{"compound": "AgGaSiSe4", "space_group": "I-4", "method": "RS-DDH", "calculated Eg^dir [eV]": 2.834}
{"compound": "Cs2AgCl", "space_group": "Cmcm", "method": "PET-MAD-S 1.6 (machine-learned potential)", "bulk modulus K [GPa]": 13}
{"compound": "CdSnAs2", "space_group": "P-4m2", "system": "+1.2% biaxial strain in the (001) plane", "method": "PET-OMat-S (machine-learned potential)", "strain energy per atom [meV atom⁻¹]": 1.275, "mean biaxial stress (tension positive) [GPa]": 0.546}
{"compound": "InGaBAlAs4", "space_group": "Pm", "system": "on the lattice of InGaBAlP4", "method": "DFT-PBEsol", "softest optical mode frequency at q = 0 (negative if unstable) [1/cm]": -31.10}
{"compound": "LaScIn2N4", "space_group": "Cmmm", "method": "DFT-r2SCAN", "calculated E_gap [eV]": 0.00}
{"compound": "Mn2Ru4Al3In3", "space_group": "I4/mmm", "method": "DFT-r2SCAN", "remark": "doubtful: two programs disagree under PBEsol", "volume per atom [Å^3/atom]": 15.3}
{"compound": "ZrCu5Sb", "space_group": "P4/mmm", "method": "DFT-r2SCAN", "volume per atom [Å^3/atom]": 16.1}
{"compound": "rutile TiO2", "space_group": "P42/mnm", "method": "HSE12s", "max. Γ phonon freq. (computed cell) [1/cm]": 854.6}